Computed values

Task: estimate the HSE06 with independent particles result for BaCrTeO$_{6}$ (space group C2, no. 5).
Answer: constringence from HSE06 hybrid-functional bands 17.5, electronic contribution to the relative permittivity from HSE06 bands at the independent-particle level 3.68 and optical absorption coefficient at 193 nm (HSE06 bands) 52.86 per μm